Simulation summary

crystal; system; method; ⟨d⟩ of the stretching bonds [Å]; Cartesian force constant of the bonded pair projected onto the bond axis [eV/Å²]
hydroxylated α-cristobalite SiO2(101) (single silanols, 4.9 OH/nm²); "band of the Si-O stretch of OH bonded to Si (mixed with the bend of OH bonded to Si; motion of the slab's own bonds; the lower in wavenumber of 2 such; one mode per cell) at the reacting site before the step O-MoOCl3* + H → O-MoOCl2* + HCl (earlier: MoOCl4 binds at O-H and loses Cl as HCl), cell area 1.6 nm²"; r2SCAN+rVV10; 1.633; 25.4